Calculated properties

InGaZnO4 (P2/m), N on O's site next to a vacancy of Zn, Ga and Zn ordered in rows, charge -2, spin 1/2, on the O site with 2 Ga and 2 Zn at a mean 2.03 Å, about Cs symmetry, nucleus: In with 6 O at 2.14 to 2.23 Å, 3.1 Å from the atom with the most spin; r2SCAN on HSE06 geometries; C_Q(¹¹⁵In) 147 MHz; atomic spin population (Voronoi partitioning) -0.001 electrons
bixbyite In2O3 (No. 206), N–F defect pair (N_{O}–F_{O}), charge +1, spin 1/2, about C1 symmetry, nucleus: In with 5 O at 2.17 to 2.21 Å and 1 N at 2.21 Å, 2.21 Å from the atom with the most spin; DFT-HSE06; C_Q(¹¹⁵In) 167 MHz; asymmetry parameter of the electric-field-gradient (EFG) tensor 0.78; atomic spin population (Voronoi partitioning) -0.003 electrons; s-orbital spin population in the atom's PAW sphere -0.006 electrons; atomic p spin population ρ_p (PAW sphere) -0.004 electrons; d-projected spin magnetization within the atom's PAW sphere 0.002 electrons